| compound | space group | system | method | remark | relative change in volume ΔV/V<sub>0</sub> [%] |
|---|---|---|---|---|---|
| Hf<sub>2</sub>ZrS<sub>4</sub>Te<sub>2</sub> | P3m1 | pressure: 2 GPa | r²SCAN+D3(BJ) | - | -5.361 |
| NiCuIn4 | P4/mmm | at 6 GPa | r2SCAN meta-GGA | - | -6.007 |
| In<sub>2</sub>AlN<sub>3</sub> | P3m1 | pressure: 5 GPa | r2SCAN meta-GGA | - | -2.955 |
| CdZn<sub>3</sub>SeTe<sub>3</sub> | R3m | pressure: 4 GPa | r2SCAN meta-GGA | - | -6.597 |
| MgTlO<sub>6</sub>I | P312 | pressure: 4 GPa | HSE06 hybrid DFT | - | -2.734 |
| Sr2Se3 | I41md | at 4 GPa | HSE06 hybrid DFT | - | -8.698 |
| Ge<sub>3</sub>Si | P-4m2 | pressure: 8 GPa | GGA-PBEsol | - | -8.292 |
| Al<sub>3</sub>PAs<sub>2</sub> | P3m1 | pressure: 3 GPa | r2SCAN meta-GGA | - | -3.390 |
| AlB<sub>2</sub>N<sub>2</sub>P | I-4m2 | pressure: 5 GPa | r2SCAN meta-GGA | - | -2.145 |
| LaYO3 | P-3m1 | at 5 GPa | r2SCAN meta-GGA | - | -3.535 |
| F | Fmmm | pressure: 1 GPa | HSE06+D3 | doubtful: two programs disagree under rVV10 | -10.23 |
| Ga<sub>3</sub>AlB<sub>3</sub>N<sub>7</sub> | R3m | pressure: 12 GPa | r2SCAN meta-GGA | - | -4.491 |